Calculations on MoO2Cl2* + Si* → MoO2Cl* + SiCl* on Mo(111) with r2SCAN+rVV10//rev-vdW-DF2 (remark: the same calculation in rev-vdW-DF2 missed its lab check; the top lies below the separated reactants or products) yield an activation barrier from the separately adsorbed reactants of 0.63 eV. With optB88-vdW//rev-vdW-DF2, we obtain for the reaction CCHCHCHCHCC* + O* → CCHCHCCHCC* + OH* on Ru(10-15) (remark: the same calculation in rev-vdW-DF2 missed its lab check; the barrier may be far too high, as the path may not begin at the reactant's lowest pose) an activation barrier from the separately adsorbed reactants of 1.67 eV. Calculations on MeC(NMe)2* + CH3CH2OH* → MeC(NMe)(NHMe)* + CH3CH2O* on Rh(111) (HMe-amd: N,N'-dimethylacetamidine, Me-amd: N,N'-dimethylacetamidinate) with RPBE//rev-vdW-DF2 yield an activation barrier from the separately adsorbed reactants of 0.76 eV. With RPBE//rev-vdW-DF2, we obtain for the reaction Ir(MeCp)(cod)* + O* → Ir(cyclo[C(CH2)CHCHCHCH])(cod)* + OH* on Ir(211) (cod: 1,5-cyclooctadiene) an activation barrier from the separately adsorbed reactants of 1.91 eV.